Computed values

1. SrCaPd5Ge2 (P4/mmm): r2SCAN meta-GGA average atomic basin volume of strontium from Bader analysis 15.7 Å^3, average atomic basin volume of calcium from Bader analysis 13.7 Å^3, average atomic basin volume of palladium from Bader analysis 20.7 Å^3, average atomic basin volume of germanium from Bader analysis 17.9 Å^3
2. FeTiO3 (Cmcm): r²SCAN+U average atomic basin volume of iron from Bader analysis 11.9 Å^3, average atomic basin volume of titanium from Bader analysis 7.8 Å^3, average atomic basin volume of oxygen from Bader analysis 17.1 Å^3
3. B1 IK: r²SCAN+rVV10 average atomic basin volume of potassium from Bader analysis 22.9 Å^3, average atomic basin volume of iodine from Bader analysis 63.0 Å^3
4. Mg8Rh2Ga (C2/m): r2SCAN meta-GGA average atomic basin volume of magnesium from Bader analysis 7.3 Å^3, average atomic basin volume of rhodium from Bader analysis 49.4 Å^3, average atomic basin volume of gallium from Bader analysis 44.1 Å^3
5. (PCl4)(ICl2) (P-421m): r²SCAN+rVV10 average atomic basin volume of phosphorus from Bader analysis 6.0 Å^3, average atomic basin volume of iodine from Bader analysis 46.8 Å^3, average atomic basin volume of chlorine from Bader analysis 29.6 Å^3
6. Ba2LaS3 (C2/m): r²SCAN+rVV10 average atomic basin volume of barium from Bader analysis 27.5 Å^3, average atomic basin volume of lanthanum from Bader analysis 22.9 Å^3, average atomic basin volume of sulfur from Bader analysis 33.2 Å^3
7. Cr2MnO8Pt (Cmmm): r²SCAN+U average atomic basin volume of manganese from Bader analysis 6.6 Å^3, average atomic basin volume of platinum from Bader analysis 11.7 Å^3, average atomic basin volume of chromium from Bader analysis 7.0 Å^3, average atomic basin volume of oxygen from Bader analysis 10.7 Å^3
8. Mo2VW (Fm-3m): r2SCAN meta-GGA average atomic basin volume of vanadium from Bader analysis 10.4 Å^3, average atomic basin volume of tungsten from Bader analysis 17.4 Å^3, average atomic basin volume of molybdenum from Bader analysis 16.3 Å^3